First-principles data

ordered CdS<sub>0.5</sub>Se<sub>0.5</sub> (P3m1, No. 156) / HSE06@PBE / calculated band gap: 1.4 eV
In2AlNAs2 (Imm2) / r2SCAN meta-GGA / calculated band gap: 0.0 eV
monoclinic Na<sub>2</sub>CO<sub>3</sub> / vdW-DF-cx / calculated band gap: 4.2 eV
ordered Hf<sub>0.75</sub>Zr<sub>0.25</sub>O<sub>2</sub> (P-42m, No. 111) / GW (G₀W₀@PBEsol) / calculated band gap: 6.1 eV